Simulation summary

## Li₆MgHf₂Zr₂N₈ in R-3m, No. 166
r²SCAN results
volume: 10.3 Å³ per atom

## BaGd2O4 in Pnma
r²SCAN results
volume: 16.1 Å³ per atom

## BaY₅O₈ in Pmn2₁, No. 31
r²SCAN results
volume: 14.5 Å³ per atom

## Cs₂SbOF₅ in Cm, No. 8
r2SCAN+rVV10 results
volume: 18.6 Å³ per atom

## CaTi₄Sn₃O₁₂ in P-1, No. 2
PBEsol results
volume: 14.0 Å³ per atom

## In₄Hf₃O₁₂ in P-1, No. 2
r²SCAN results
volume: 12.3 Å³ per atom

## Ca₂Mg₂ZrSi₃O₁₂ in I4₁/acd, No. 142
r²SCAN results
volume: 10.6 Å³ per atom

## Ho₂ScHfRe₆Os₂ in P3m1, No. 156
PBEsol results
volume: 17.2 Å³ per atom